formula & space group & system & theory & remark & result \\
\hline
bixbyite In2O3 & Ia-3 & Os on In's site, charge +3, spin 1, on the In site with 6 O at a mean 2.19 Å, about C2 symmetry, nucleus: O with 1 Os at 2.08 Å and 3 In at 2.16 to 2.30 Å, 2.08 Å from the atom with the most spin, mean of 2 alike & r2SCAN on HSE06 geometries & - & quadrupole coupling eQVzz/h of ¹⁷O -2.71 MHz; net spin on the atom (in its Voronoi cell) 0.033 electrons \\
reaction MoOCl4(g) + 3 SiH3N(CH3)2(g) → MoSi2(s) + SiCl4(g) + 3 CH3NCH2(g) + 5 H2(g) + H2O(g) & - & - & CCSD(T) with measured sublimation enthalpies and rev-vdW-DF2's formation energy of the solid & - & reaction enthalpy at 298 K -1.92 eV \\
a-InGaZnO (In:Ga:Zn = 2:1:3) & - & O atom (bonded to 1 In and 3 Zn at 1.92 to 2.37 Å), defect-free, quenched sample 7 & r2SCAN & such values missed their lab check; a learned potential made the glass & quadrupole coupling C_Q of ¹⁷O 3.74 MHz; field-gradient asymmetry η 0.37 \\
Si$_{3}$Ge (space group P-4m2) in which Sn replaces 0.521% of the Si atoms (1.9×10²⁰ cm⁻³) & - & ordered alloy, periodic array of neutral dopants, site beside 2 Si and 2 Ge, at the undoped r2SCAN lattice, site symmetry mm2, no spin-orbit coupling & r2SCAN & the same calculation in HSE06 missed its lab check; another form is close in energy, and other methods may prefer it & calculated change in the band gap on doping (between the host-like band edges) -0.008 eV \\
a-Ga-Zn-O (cation ratio Ga:Zn = 1:5) & - & O atom (bonded to 4 Zn; 3.87 Å from the defect) at interstitial H (charge +1; as a hydroxyl; nearest metals Zn at 2.3 Å, Zn at 2.3 Å, Zn at 2.4 Å, Zn at 2.6 Å and Zn at 2.9 Å) & HSE06 on r2SCAN geometries & such values missed their lab check; a learned potential made the glass & quadrupole coupling C_Q of ¹⁷O -1.87 MHz \\
reaction Al(hfac)I* → Al(hfac)* + I* on Al/Cu-terminated η2-CuAl(001) (axes b < c < a) & - & hfac: hexafluoroacetylacetonate & r2SCAN+rVV10//rev-vdW-DF2 & the same calculation in rev-vdW-DF2 missed its lab check & activation barrier from the adsorbed reactant 0.60 eV \\
wurtzite GaN & P63mc & Cd on Ga's site, charge 0, spin 1/2, about Cs symmetry, nucleus: Ga with 4 N at 1.94 to 1.95 Å, 1.95 Å from the atom with the most spin & HSE06 & the isotropic part lacks core polarization & principal ⁶⁹Ga hyperfine value (smallest in size) -82.7 MHz; principal ⁶⁹Ga hyperfine value (middle in size) -87.1 MHz; principal ⁶⁹Ga hyperfine value (largest in size) -88.6 MHz \\
ruthenium & P6$_{3}$/mmc, no. 194 & ordered Cr-for-Ru substitution (1 per 16 Ru sites), neutral Ru15Cr cell of symmetry P-6m2 & RPBE & - & mean lattice constant a (of the host's cell) 2.727 Å; mean lattice constant c (of the host's cell) 4.301 Å \\
a-Hf$_{2}$Si$_{2}$O$_{5}$N$_{2}$ & - & reaction Si-O + NH3 → Si-NH2 + H-O of one molecule with one Si-O bond, at one 1.61 Å bond picked for a low product, with the attacked Si bonded to 3 O and 1 N, and the leaving O to 1 Si and 1 Hf at an angle of 97° to the bond & PBE0-D3(BJ) on r2SCAN+rVV10 geometries & barely checked against measurements; a learned potential made the glass; probably about 0.2 eV too low, to judge by coupled cluster on molecules; the search is unsure in glasses with a metal; the highest of 2 saddles & transition-state energy (relative to the free gas and the empty glass) 1.14 eV \\
initially clean Nb(110) after adsorption of 4.3 Br atoms per nm² & - & 0.92 nm² cell & r2SCAN+rVV10 & - & mean Bader charge (added Br bonded to 3 Nb) -0.66 e; mean Br-Nb bond length (added Br bonded to 3 Nb) 2.729 Å \\
a 5-atom Re cluster on Ir(111) & - & lowest form found, unreacted with the surface & PBEsol & the same calculation in r2SCAN+rVV10 missed its lab check & binding energy per atom against isolated adatoms (positive if bound) 1.04 eV; energy to detach one atom as an isolated adatom 1.65 eV; energy per atom relative to the bulk metal 1.43 eV; binding energy per atom against free atoms (positive if bound) 7.35 eV; energy to split into adsorbed clusters of 3 and 2 atoms 2.08 eV \\
gas-phase ligand exchange Ir(acac)(cod) + AlCl3 → Ir(cod)Cl + Al(acac)Cl2 & - & acac: acetylacetonate, cod: 1,5-cyclooctadiene & PBE0-D3(BJ)//ωB97X-D3(BJ) & not checked against measurements & reaction enthalpy at 298 K -73.8 kJ/mol \\
reactant complex of the gas-phase abstraction Cu(Me-amd) + OH → Cu(CH3NC(CH3)NCH2) + H2O & - & doublet; Me-amd: N,N'-dimethylacetamidinate & ωB97X-D3(BJ) & - & C-H distance (bond that the reaction breaks) 1.10 Å; C-H Mayer bond order (bond that the reaction breaks) 0.97; O-H distance (bond that the reaction forms) 4.32 Å; O-H Mayer bond order (bond that the reaction forms) 0.00 \\
diamond-cubic Ge & Fd-3m & S on Ge's site next to Sn on Ge's site, in its lowest form at each charge & r2SCAN & - & lowest principal value of the elastic dipole (positive if it expands the crystal) (charge +2, Fermi level at the valence band top) 5.9 eV; middle principal value of the elastic dipole (positive if it expands the crystal) (charge +2, Fermi level at the valence band top) 7.1 eV; highest principal value of the elastic dipole (positive if it expands the crystal) (charge +2, Fermi level at the valence band top) 7.1 eV \\
β-phase Ga$_{2}$O$_{3}$ (010) facet with a hydroxyl layer of 5.8 terminally bound and 5.8 bridge-bonded OH per nm² & - & Ga atom (in C4H10GaO; bonded to O and C, and to 2 O of the surface) of the adsorbed product of the step O-GaEt2* + N2O → O-GaEt(OEt)* + N2 (earlier: GaEt3 binds at O-H and loses Et as C2H6), coverage 0.73 per nm² & PBEsol ΔSCF on r2SCAN+rVV10 geometries & its lab check passed, but had no case like this; the product may have lower forms & core-level Ga 2p3/2 binding-energy shift (relative to the substrate's own line) 0.46 eV \\
step HCOOH* + F* → HCOO* + HF* on Rh(111) with a preadsorbed F coverage of 9.9 nm⁻² & - & 1.01 nm² cell & RPBE//rev-vdW-DF2 & an adsorbed state may be short-lived; only an estimate, as no saddle converged & reverse activation barrier from the separately adsorbed products 1.23 eV \\
a-In-Ga-O (cation ratio In:Ga = 1:2) & - & O atom (bonded to 2 In and 2 Ga; to 1 In and 2 Ga without the defect; 2.84 Å from the defect) at interstitial H (charge -1; as H on metal; nearest metals Ga at 1.8 Å, In at 2.0 Å, In at 2.1 Å, Ga at 3.0 Å and Ga at 3.6 Å) & LAK on r2SCAN geometries & such values missed their lab check; a learned potential made the glass; usually not the lowest form at this charge & quadrupole coupling C_Q of ¹⁷O -2.15 MHz \\
the aqueous equilibrium [Fe(C6H5O2)(H2O)4]⁺ ⇌ [Fe(C6H4O2)(H2O)4] + H⁺ & - & ligand, in any protonation state: catecholate & r2SCAN-D4/SMD//B3LYP-D4 with no outer waters and a literature proton hydration energy & the same calculation in ωB97M-V/SMD missed its lab check; the method's mean absolute error on like measurements is 4.0 log units & pKa at 25 °C 6.9 \\
wurtzite aluminum nitride & P6$_{3}$mc, no. 186 & complex formed by Al-site Mg and Al-site Y, charge 0, spin 1/2, about Cs symmetry, nucleus: Al with 4 N at 1.87 to 1.90 Å, 4.52 Å from the atom with the most spin, mean of 2 alike & r2SCAN on HSE06 geometries & - & net spin on the atom (in its Voronoi cell) 0.004 electrons \\
polar orthorhombic (Pca21) Hf0.5Zr0.5O2 with Be on 3.12% of the cation sites and compensating vacancies on 1.56% of the O sites & - & (111) film at +2% biaxial strain, one quasi-random Zr16Hf15BeO63 cell, uniform polarization reversal through the tetragonal structure & r2SCAN & not checked against measurements & switching barrier 33.6 meV per formula unit; energy of the reversed state relative to the start, with the dopants left in place 23.6 meV per formula unit; spontaneous polarization (half the charge switched along c) 37.3 μC/cm² \\
reaction of H$_{3}$PO$_{4}$ with the SiF$_{2}$O(SiH$_{2}$O) ring (a cluster representing strained SiO$_{2}$) in water that breaks the Si–O bond of SiF$_{2}$-O & - & 3 further explicit waters, etchant at 1 mol/L, associative path & PBE0-D3(BJ)/SMD//B3LYP-D4 & this method missed its lab check & Gibbs energy barrier at 25 °C (largest rise from the reactants or any minimum reached first) 51.6 kJ/mol; log10 of the Eyring rate per bond in s⁻¹ (25 °C, 1 mol/L of etchant) 3.8 \\
clean Ta(110) & - & C atom (in C3H9Si; bonded to 3 H and Si) of the adsorbed product of the step SiHMe3 → SiMe3* + H*, coverage 0.81 per nm² & PBEsol ΔSCF on r2SCAN+rVV10 geometries & its lab check passed, but had no case like this; the product may have lower forms & core-level C 1s binding energy (from the Fermi level, calibrated to one measured line) 283.87 eV \\
rock-salt magnesium oxide & - & complex formed by Mg-site Sc and an interstitial H atom, charge +1, spin 1/2, about C3v symmetry, nucleus: Sc with 1 H at 1.93 Å and 6 O at 2.11 to 2.13 Å, part of the defect, 1.93 Å from the atom with the most spin & PBEsol on HSE06 geometries & transition-metal guests' couplings missed their lab check; this charge is never the stable one & isotropic ⁴⁵Sc hyperfine coupling a -10.5 MHz; axial ⁴⁵Sc hyperfine coupling b (A∥ = a + 2b) 8.29 MHz \\
β-silicon nitride & - & complex formed by a Si-on-N antisite and Si-site Ti, charge 0, spin 1/2, on the N site with 3 Si at a mean 1.73 Å, about Cs symmetry, nucleus: Si with 3 N at 1.85 to 1.99 Å, part of the defect, 2.64 Å from the atom with the most spin & HSE06 & the isotropic part lacks core polarization & principal ²⁹Si hyperfine value (smallest in size) 0.47 MHz; principal ²⁹Si hyperfine value (middle in size) 5.56 MHz; principal ²⁹Si hyperfine value (largest in size) 6.99 MHz \\
amorphous SiO$_{2}$ with a surface OH density of 4.1 nm⁻² & - & reaction O-H* + O-B(OiPr)2* → (O)2B(OiPr)* + iPrOH (later ligand exchange; following O-H* + B(OiPr)3 → O-B(OiPr)2* + iPrOH; the grafted B is bonded to one O of the surface), 1.45 nm² cell & RPBE//r2SCAN+rVV10 & not checked against measurements; one patch of a glass that a learned potential made & reaction energy (to the separated products) 0.15 eV; reaction energy (to the separated products, at the best site found) 0.38 eV; reaction energy (to the adsorbed products, before desorption) 0.67 eV; desorption energy of the gaseous product -0.53 eV \\
hydroxyl-terminated alpha-Al$_{2}$O$_{3}$(1$\bar{1}$02) with 4.1 terminal and 4.1 bridging OH groups per square nanometer & - & reacted HBr (split into Br (on Al) and H (on O)), coverage 0.82 per nm² & r2SCAN on r2SCAN+rVV10 geometries & other products may be lower & shift of the vacuum level by the adsorbate (relative to the adsorbate-free surface) 0.19 eV \\
BN & F-43m & Mg on B's site, in its lowest form at each charge & HSE06 & a charge isn't stable at this strain; not checked against measurements & change in formation energy at a hydrostatic volume change of -1.5% (charge +1, Fermi level at the valence band top) 379 meV; change in formation energy at a hydrostatic volume change of +1.5% (charge +1, Fermi level at the valence band top) -372 meV; change in formation energy at -2% biaxial strain in the (001) plane in the most favourable orientation (charge +1, Fermi level at the valence band top) 796 meV; change in formation energy at +2% biaxial strain in the (001) plane in the most favourable orientation (charge +1, Fermi level at the valence band top) -680 meV; change in formation energy at -1% strain under uniaxial stress along [110] in the most favourable orientation (charge +1, Fermi level at the valence band top) 230 meV; change in formation energy at +1% strain under uniaxial stress along [110] in the most favourable orientation (charge +1, Fermi level at the valence band top) -188 meV \\
cluster of 4 Sb atoms on the clean Ta termination of θ-TaN(0001) & - & lowest heaped or upright form & PBEsol & the heaped form may be barely stable, or a saddle & shortest Sb-Sb distance within the cluster 2.65 Å; shortest distance to a surface Ta atom 2.72 Å; net Bader charge on the cluster -0.93 e; net Hirshfeld spin moment on the cluster 0.0 μB; adhesion energy against the free cluster frozen in this shape (positive if bound) 7.52 eV \\
cobalt disilicide & Fm$\bar{3}$m, no. 225 & Ga dissolved, rich limits set by the pure elements or spontaneous vacancies, ignoring other compounds & r2SCAN & not checked against measurements; a lower, disordered structure isn't counted; this route is in doubt & equilibrium activation energy of diffusion as an interstitial, from its most stable site (Co-rich) 4.52 eV; equilibrium activation energy of diffusion as an interstitial, from its most stable site (Si-rich) 3.90 eV \\
dissociation of Si$_{3}$H$_{8}$* into SiH$_{3}$SiH$_{2}$SiH$_{2}$* and H* on the Si-terminated Mo$_{3}$Si(110) surface precovered with 8.9 Si atoms/nm² & - & 1.35 nm² cell & RPBE//rev-vdW-DF2 & not checked against measurements & reaction energy (each species adsorbed separately) -0.59 eV \\
[NbO(C$_{10}$H$_{13}$N$_{2}$O$_{8}$)(H$_{2}$O)] (solvent: water) & - & pentagonal bipyramidal, singlet, ligand bound by 2 amine N and 3 carboxyl O, protonated at carboxyl O; ligand, in any protonation state: ethylenediaminetetraacetate & ωB97M-V/SMD//B3LYP-D4 with 12 explicit outer waters & - & total intrinsic atomic orbital charge on the outer waters -0.06 e \\
the gas-phase insertion SiH(CH3)3 + SiHCl → CH3SiH(CH3)SiHClCH3 & - & - & ωB97M-V//ωB97X-D3(BJ) & - & Eckart tunneling factor at the highest transition state (100 °C) 1.1; Eckart tunneling factor at the highest transition state (200 °C) 1.1; Eckart tunneling factor at the highest transition state (300 °C) 1; Eckart tunneling factor at the highest transition state (400 °C) 1 \\